Simulation summary

PET-OMAD-S (machine-learned potential) predicts that dinickel boride (I4/mcm, No. 140) (+2.4% uniaxial strain along [001]) (remark: without LO-TO splitting) has a highest zone-center phonon of 493 cm-1.